First-principles data

GaIn3Se3Te (Cm) by r²SCAN+D3(BJ) (remark: doubtful: it includes the strain energy of another functional's geometry) => energy relative to the Pm ordering with 39% unlike pairs 3.900 meV/atom